First-principles data

Q: What does r²SCAN give for orthorhombic Sc8Ru2Ga in #44?
A: The interband contribution to ε_2 at 0.5 eV is 47, the interband contribution to ε_2 at 0.75 eV is 39, the interband contribution to ε_2 at 1 eV is 26, the interband contribution to ε_2 at 1.25 eV is 23, the interband contribution to ε_2 at 1.5 eV is 22 and the interband contribution to ε_2 at 2 eV is 22.

Task: estimate the r²SCAN result for tetragonal Mn3Pd12Ge in #123.
Answer: average volume per atom 14.8 Å^3/atom